monoclinic Ca3Al2P4 (001) [#15], terminated by half a plane of Ca over Al, from the bulk band edges; r2SCAN; electron affinity χ 2.32 eV
orthorhombic SrCaCoF7 (100) [#62], terminated by F over CaF4, from the bulk band edges; r2SCAN+U; electron affinity χ 5.66 eV
PdP2 [C2/c], (110) surface, ending in half a plane of P over P and Pd, from the bulk band edges; r2SCAN; electron affinity χ 5.04 eV
orthorhombic zinc monoarsenide (001), terminated by Zn over As, from the bulk band edges; HSE06; electron affinity χ 3.91 eV
Tutton salt Cs2Cr(SO4)2·6H2O (10-2), terminated by H over O, half a plane of H, half a plane of H, H and O, from the bulk band edges; HSE06; electron affinity χ 0.50 eV
triclinic NaLiCO3 (lithium sodium carbonate) [#1], (011) surface plane, terminated by Na over O, from the bulk band edges; HSE06; electron affinity χ -0.64 eV
chalcopyrite BeSiP2 (001), terminated by half a plane of P over BeSi, from the bulk band edges; r2SCAN; electron affinity χ 4.58 eV
β-silver aluminate (010), terminated by O over AgAl, from the bulk band edges; HSE06; electron affinity χ 4.99 eV